Computed values

PBE+D2 run on InAl6 [#12], (100) surface plane, 4.7 Å thick film finished: density of states N(E) averaged over approximately E_F ± 0.2 eV = 0.435 states/eV per atom
r2SCAN run on Sc2Ni2Sn [#127], (100) surface plane, 7.1 Å thick film finished: density of states N(E) averaged over approximately E_F ± 0.2 eV = 0.648 states/eV per atom
PBE run on ZrMoTe8 [#89] finished: density of states N(E) averaged over approximately E_F ± 0.2 eV = 0.282 states/eV per atom
PBEsol run on NiH, (001) film, ~11 Å thick (remark: doubtful) finished: density of states N(E) averaged over approximately E_F ± 0.2 eV = 0.479 states/eV per atom
PBEsol run on MoAs2 [#139] finished: density of states N(E) averaged over approximately E_F ± 0.2 eV = 0.686 states/eV per atom, average v_F = 5.598 10⁵ m/s
RPBE run on HfTiSi4 [Amm2], (010) surface, 7.2 Å film finished: density of states N(E) averaged over approximately E_F ± 0.2 eV = 0.709 states/eV per atom
vdW-DF-C09 run on WAlN2 [#156], (11-20) surface plane, 4.5 Å thick film finished: density of states N(E) averaged over approximately E_F ± 0.2 eV = 0.247 states/eV per atom
PBE run on Ag [#166] finished: density of states N(E) averaged over approximately E_F ± 0.2 eV = 0.272 states/eV per atom, average v_F = 13.24 10⁵ m/s